Simulation summary

KAg2PS4 (space group I-42m) by PBEsol -> computed smallest direct gap 1.701 eV
TlSe-type InGaSe2, biaxial ε_∥ = -1.5%, (110) plane by LDA -> energy relative to the unstrained cell 2.774 meV/atom, mean in-plane stress, positive in tension -1.281 GPa